Ge5Si2C (space group P3m1), substitutional In impurity at the Ge site (In_Ge) (site 4 of 5), 20% In | DFT (r2SCAN) | electronic density of states near the Fermi level (within about 0.4 eV): 0.152 states/eV per atom
ScFe2 (space group Fd-3m) | rev-vdW-DF2 | electronic density of states near the Fermi level (within about 0.4 eV): 0.868 states/eV per atom | spin polarization around the Fermi energy: -0.03 % | largest on-site spin moment: 1.514 Bohr magnetons
Ba2SbTaO6 (space group P4/mmm) | DFT (r2SCAN) | electronic density of states near the Fermi level (within about 0.4 eV): 0.117 states/eV per atom
RuVCN (space group P3m1) | DFT (PBE) | electronic density of states near the Fermi level (within about 0.4 eV): 0.556 states/eV per atom
Ge2PbC3 (space group P3m1) | DFT (LDA) | electronic density of states near the Fermi level (within about 0.4 eV): 0.174 states/eV per atom
C54 titanium disilicide, under +2.4% of biaxial strain in the (001) plane | DFT (r2SCAN) | electronic density of states near the Fermi level (within about 0.4 eV): 0.342 states/eV per atom
SnGe4 (space group Cm) | DFT (PBEsol) | electronic density of states near the Fermi level (within about 0.4 eV): 0.068 states/eV per atom
Mg2Sc (space group P6_3/mmc), substitutional Al impurity at the Mg site (Al_Mg), 25% Al | WC | electronic density of states near the Fermi level (within about 0.4 eV): 0.960 states/eV per atom
Hf2SSe2Te, Nb substituting for Hf (next to 2 S, 2 Se and 2 Te) in a sheet, 25% Nb | r2SCAN+rVV10 | electronic density of states near the Fermi level (within about 0.4 eV): 0.346 states/eV per atom
Ge2S3Se (space group R-3m) | DFT (LDA) (remark: doubtful) | electronic density of states near the Fermi level (within about 0.4 eV): 0.218 states/eV per atom
Ag11CuSn4 (space group Fmm2), As substituting for Sn (site 1 of 2), 1 in 8 | vdW-DF-cx | electronic density of states near the Fermi level (within about 0.4 eV): 0.273 states/eV per atom
VSe2 (space group P-3m1), neutral B interstitial, under +1.5% of biaxial strain in the (0001) plane, 24-atom cell | PBE+D3(BJ) | electronic density of states near the Fermi level (within about 0.4 eV): 0.622 states/eV per atom | spin polarization around the Fermi energy: 2.23 % | net spin magnetic moment per cell: 1.943 Bohr magnetons | largest on-site spin moment: 0.519 Bohr magnetons